First-principles data

According to r2SCAN, MnO4Ta (111) (P-1, No. 2) has an ionisation energy of 6.3 eV. According to r2SCAN+rVV10, wurtzite zinc telluride (11-20) has an ionisation energy of 5.4 eV. Measurements on ZnTe (phase not stated) find an ionisation energy of 5.76 eV (photothreshold). According to r2SCAN, O5SSc2 (100) (P21/c, No. 14) has an ionisation energy of 7.2 eV. At the r2SCAN level, AlAsGaP (11-20) (R3m, No. 160) shows an ionisation energy of 5.5 eV. According to r2SCAN+rVV10, Ge2SiSn (100) (I-42d, No. 122) has an ionisation energy of 5.1 eV. According to r2SCAN, Ge3P16PbSi4Zn8 (100) (I-4, No. 82) has an ionisation energy of 5.3 eV. At the r2SCAN+rVV10 level, the (101) surface of CsBaI3 (Pnma) shows an ionisation energy of 6.2 eV. According to r2SCAN, lutetium cobaltite perovskite (121) (spin-restricted) has an ionisation energy of 5.7 eV. At the r2SCAN+rVV10 level, the (116) surface of La2MoO6 (I41/acd) shows an ionisation energy of 6.3 eV. At the r2SCAN+rVV10 level, Bi2OSe2 (001) (P4/nmm, No. 129) shows an ionisation energy of 5.4 eV. At the r2SCAN+rVV10 level, the (0001) surface of BTe (R-3m) shows an ionisation energy of 5.1 eV. According to r2SCAN, the (010) surface of KCu2VS4 (Ama2) has an ionisation energy of 4.6 eV. According to r2SCAN+U, the (001) face of nickel tellurite (NiTeO3) (Pnma, No. 62) has an ionisation energy of 5.9 eV. At the r2SCAN+rVV10 level, the (110) surface of AgCd2InS4 (Pmn21) shows an ionisation energy of 6.0 eV. At the r2SCAN+rVV10 level, As2CuGa3Te2 (001) (P-4m2, No. 115) shows an ionisation energy of 5.4 eV. At the r2SCAN level, Au3RbSe2 (0001) (P-3m1, No. 164) shows an ionisation energy of 4.1 eV. According to r2SCAN+rVV10, CsNdS2 (0001) (P63/mmc, No. 194) (remark: 4f levels left out) has an ionisation energy of 2.2 eV. At the r2SCAN level, the (0001) surface of RbK2SmV2O8 (P-3m1) (remark: 4f levels left out) shows an ionisation energy of 6.2 eV. At the r2SCAN level, the (110) surface of zinc-blende CdS (F-43m) shows an ionisation energy of 6.3 eV. Experiment gives CdS (phase not stated) an ionisation energy of 6.7 eV (single crystal, (110) face, 1x1 surface). At the r2SCAN+rVV10 level, the (101) surface of Si2H2S3 (P-421c) shows an ionisation energy of 6.6 eV. At the r2SCAN+rVV10 level, Br3CTh2 (20-1) (C2/m, No. 12) shows an ionisation energy of 3.2 eV. At the r2SCAN+U+rVV10 level, the (101) surface of MgCoO2 (P21/m) shows an ionisation energy of 4.6 eV. At the r2SCAN level, In2SnTe (112) (P-4m2, No. 115) shows an ionisation energy of 4.7 eV. According to r2SCAN, La4O13Si3Sr (0001) (P-3, No. 147) has an ionisation energy of 5.3 eV.